| crystal | case | functional | nearest-neighbor Mo-Sb distance (charge state 0) [Å] | Δr(Mo) from the lattice site, q = 0 [Å] |
|---|---|---|---|---|
| zincblende InSb | Mo atom occupying an In lattice site | DD-RSH-CAM | 2.71 | 0.05 |